[DFT-HSE06] Rh3Cu [I4/mmm, tetragonal], neutral copper vacancy (V_Cu), 32-atom simulation cell, Cu-rich chemical potentials (remark: doubtful: it includes the strain energy of another functional's geometry): formation energy E_f = 1.75 eV